Computed values

Formula; System; Theory; Magnetic moment [μB per atom]
EuZnSbF; (100) thin film, t ≈ 8 Å, outermost Sb atoms replaced with Bi; HSE06; 1.75